1. HI* on N(CH₃)₂-precovered Mo(110), 4.5 N(CH₃)₂ nm⁻², 1.12 nm² surface supercell: rev-vdW-DF2 (remark: the layer rearranges into a higher form than its reference, and a lower one may exist) net atoms-in-molecules (AIM) charge of the adsorbate -0.22 e, ΔWF on adsorption 0.16 eV, wavenumber of the stiffest harmonic adsorbate mode 1299 cm-1
2. atomic Cu adsorbed on Al-terminated θ-CuAl2(001) precovered with 6.2 C2H5 per nm², 1.46 nm² surface supercell: optB88-vdW//rev-vdW-DF2 (remark: the same calculation in rev-vdW-DF2 missed its lab check on clean surfaces; the surface itself rearranges; the layer rearranges into a lower form than its reference; an adsorbed atom has sunk below the surface) formation energy with respect to Cu(s) -0.10 eV, E_ads − E_ads(clean surface), positive if weaker -0.47 eV
3. orthorhombic nickel monosilicide (space group Pnma), Be substituting for Si: r²SCAN Bader charge on Be 1.48 e, μ(Be) 0 Bohr magnetons, Ω_rel -4.4 Å3, minimum Be-Ni distance 2.25 Å, minimum Be-Si distance 2.56 Å
4. α-aluminium oxide (space group R-3c), Hg substituting for Al, charge 0, spin 1/2, about C1 symmetry, nucleus: O with 3 Al at 1.82 to 1.94 Å and 1 Hg at 2.08 Å, 3.0 Å from the atom with the most spin: HSE06 Fermi contact hyperfine coupling a_iso of ¹⁷O -12.0 MHz, electron–nuclear dipolar coupling constant T for ¹⁷O (A∥ = A_iso + 2T) -15.8 MHz, site spin magnetisation (Voronoi-cell integration) 0.085 electrons, integrated s spin density inside the atomic PAW sphere 0.002 electrons, spin-up minus spin-down p occupation in the atom's PAW sphere 0.078 electrons